compound, symmetry, case, theory, remark, result
HfO2, Pca21, "Si on Hf's site next to Si on Hf's site, charge -1, spin 1/2, about C1 symmetry, nucleus: Si with 6 O at 1.79 to 1.87 Å, part of the defect, 3.12 Å from the atom with the most spin", HSE06, this charge is never the stable one; the electron may be partly the host's own; the isotropic part lacks core polarization, ²⁹Si Fermi contact term -37.8 MHz; anisotropic ²⁹Si hyperfine constant b (A∥ = a + 2b) -1.90 MHz
Rh(Me-amd)(CO)2 adsorbed on Rh(111) precovered with 7.6 CO per nm², -, "1.57 nm² cell, Me-amd: N,N'-dimethylacetamidinate", rev-vdW-DF2, this method missed its lab check on clean surfaces; a ligand is bound by another atom than usual, "E_ads − E_ads(clean surface), positive if weaker 0.93 eV"
a-InGaZnO4 surface at a coverage of 6.9 OH/nm², -, "band of the C-C stretch of CH3 bonded to C (mixed with the rock of CH3 bonded to C; the lower in wavenumber of 2 such; 2 modes per cell) at the reacting site after the step O-H* + Si(OEt)4 → O-Si(OEt)3* + EtOH, A_cell = 1.2 nm²", rev-vdW-DF2, "one small patch, and a learned potential made the glass; the product may have lower forms", mean length of the bonds involved in the stretch 1.518 Å
the reaction Pt(Cp)* + O* → Pt(cyclo[CCHCHCHCH])* + OH* on Pt(111), -, -, harmonic transition-state theory on RPBE//rev-vdW-DF2, "an adsorbate's ring lies on the surface, and has nearly left its metal", log10 of the reverse reaction rate per site in s⁻¹ at unit coverages and 300 °C 6.9
antipolar orthorhombic (Pbca) HfO2 with In on 6.25% of the cation sites and compensating vacancies on 1.56% of the O sites, -, "clamped to the polar phase's (111) plane at 0% biaxial strain, in its own lowest orientation, one quasi-random Hf30In2O63 cell", r2SCAN+rVV10, not checked against measurements, pseudocubic short-axis length 5.014 Å; intermediate pseudocubic lattice parameter 5.047 Å; maximum pseudocubic lattice parameter 5.228 Å
amorphous Ga-Zn mixed oxide with a molar Ga-to-Zn ratio of 1:5, -, "Zn atom (neighbours O at 1.86, 1.90 and 1.99 Å; nearest metal Zn at 2.85 Å; 2.22 Å from the defect) at an O vacancy (charge +2; the missing O was bonded to 1 Ga and 3 Zn; nearest metals Zn at 2.2 Å, Zn at 2.4 Å, Zn at 2.8 Å, Ga at 2.9 Å and Ga at 3.1 Å)", LAK ΔSCF on r2SCAN geometries, "not checked against measurements; a learned potential made the glass; includes a lasting rearrangement of the glass; without the cell's charged background, about 0.2 eV higher per unit of positive charge", zinc 2p core-level binding energy minus its mean value in the film without defects 1.36 eV
"GaN(0001) with 75% of the surface Ga atoms terminated by NH2 and 25% by NH3, after replacement of 2.9 NH2/nm² with Br", -, "removal of one surface atom as GaBr3(g), A = 1.05 nm² per surface cell", RPBE//r2SCAN+rVV10, "not checked against measurements; a rebuilt layer, which a real surface needn't reach; an upper bound; the polar slab has an unscreened field", "E_rem, lowest value among the sites found, any ligands sourced from the surface 3.47 eV"
a-SiO2 surface at a coverage of 4.1 OH/nm², -, "band of the Si-O stretch of O bonded to Hf and Si (mixed with the Hf-O stretch of O bonded to Hf and Si; motion of the slab's own bonds; one mode per cell) at the reacting site before the step O-H* + O-HfBr3* → (O)2HfBr2* + HBr (earlier: HfBr4 binds at O-H and loses Br as HBr), A_cell = 1.5 nm²", PBEsol, "not checked against measurements; one small patch, and a learned potential made the glass", infrared intensity per cell for polarization perpendicular to the surface 310 km/mol